DFT results

compound; symmetry; case; method; result
La2Ir4InGe3; P-4m2; -; DFT (r2SCAN); "Re ε_r at 633 nm wavelength 3.7; dielectric loss factor ε″ at 633 nm wavelength 17"
C5H22B11NSn; P-1; -; r2SCAN+rVV10; "n(Sn 5p) per atom summed over filled states 1.7; tin 5p band centre (filled states only, valence band top at zero) -1.96 eV; n(B 2p) per atom summed over filled states 2.4; boron 2p band centre (filled states only, valence band top at zero) -2.63 eV; n(C 2p) per atom summed over filled states 3.1; carbon 2p band centre (filled states only, valence band top at zero) -4.40 eV"
VPd2Pt5; Pbam; -; DFT (r2SCAN); "net magnetization 0.071 T; spin polarization at the Fermi level 27 %"
Sr2CuAu4Al3; P-4m2; -; DFT (r2SCAN); "unscreened Drude ħω_p 4.92 eV; minimum unscreened ħω_p over polarizations 3.59 eV; lowest plasmon energy 8.77 eV; plasmonic quality factor −ε_1/ε_2 at 633 nm 1.0; total solar absorptance of an opaque surface 28 %; visible light transmittance of a 10 nm film 33 %"
AgBS4O14; P21/c; -; DFT (r2SCAN); calculated electronic band gap 4.40 eV
Cs3EuSb2O6; P-3m1; 121Sb Mössbauer spectrum; DFT (r2SCAN); "antimony isomer shift referenced to InSb 0.60 mm/s; nuclear quadrupole coupling constant of antimony 12.08 mm/s; zz component of the Sb electric-field-gradient tensor in its principal axis system -27.6 ×10²¹ V/m²; asymmetry parameter of the electric field gradient at Sb 0.00"
Ca3InSn2; P4/mmm; -; DFT (r2SCAN); "Re ε_r at 633 nm wavelength -11; dielectric loss factor ε″ at 633 nm wavelength 8.8"
YInTe2; R3m; -; r2SCAN+rVV10 shifted to the HSE06 gap; "static index of refraction (electronic only) 3.17; clamped-ion dielectric permittivity ε(∞) 10.1; real refractive index (589 nm) 4.33; static electronic birefringence 0.278; birefringence at 589 nm 1.028; photon energy hν at the 1 per micron onset of direct absorption 2.08 eV"